Computed values

NiAs-type MgSe, +0.75% (0001) biaxial strain; r²SCAN+D3(BJ); cell volume per atom: 20.3 Å³ per atom
ZnGa2GeN4 [I-42m]; PET-OMAD-S+D3(BJ) (machine-learned potential); cell volume per atom: 11.1 Å³ per atom
intermetallic Cu$_{3}$Ni [P6$_{3}$/mmc, No. 194]; EAM (force field); cell volume per atom: 11.8 Å³ per atom
Rh6CuNiAl4 [I4/mmm], -0.75% biaxial strain in the (100) plane; DFT (r2SCAN); cell volume per atom: 12.9 Å³ per atom
WMoS$_{3}$Te [P3m1, No. 156]; rVV10; cell volume per atom: 20.3 Å³ per atom
intermetallic TaAgCu$_{4}$ [F-43m, No. 216]; HISS; cell volume per atom: 13.3 Å³ per atom
Sc3Pd2Zn3 [P-62m]; hybrid DFT (HSE06); cell volume per atom: 18.4 Å³ per atom
Be3HgTe4 [P-43m]; WC; cell volume per atom: 25.0 Å³ per atom